First-principles data

C13H9BrF5N (Pc, #7) by r2SCAN+rVV10 shifted to the HSE06 gap => refractive index in the long-wavelength limit 1.69, high-frequency dielectric constant 2.84, n at 589 nm 1.72, static electronic birefringence 0.158, Δn(589 nm) 0.177, Abbe number V_d 27
TiCrAgSe4 (Ima2, #46) by r2SCAN shifted to the HSE06 gap => refractive index in the long-wavelength limit 3.96, high-frequency dielectric constant 15.7, n at 589 nm 3.38, static electronic birefringence 0.253, Δn(589 nm) 0.451, direct-transition absorption onset at α = 1 × 10⁴ cm⁻¹ 0.58 eV